Na4MgSi2Se6 (C2): theory against experiment

### Band gap
| source | value | notes |
|---|---|---|
| TASK | 4.24 eV | calculated |
| MS1 | 3.54 eV | calculated |
| optB88-vdW | 3.00 eV | calculated |
| B1WC | 3.78 eV | calculated |
| r²SCAN | 3.30 eV | calculated |
| DFT-LDA | 2.64 eV | calculated |
| LAK | 3.56 eV | calculated |
| HSE | 3.75 eV | calculated |
| GGA-PBEsol | 2.76 eV | calculated |
| r2SCANh | 3.88 eV | calculated |
| measured | 2.85 eV | monoclinic |

### Density
| source | value | notes |
|---|---|---|
| HSE | 3.478 g/cm³ | calculated |
| r2SCANh | 3.52 g/cm³ | calculated |
| r²SCAN | 3.5 g/cm³ | calculated |
| measured | 3.506 g/cm³ | monoclinic, from X-ray cell |